Calculated properties

When RuCr₃V₃Mn [Pmmm] is calculated with PBEsol, the average distance between Mn and its 8 nearest neighbours is 2.470 Å.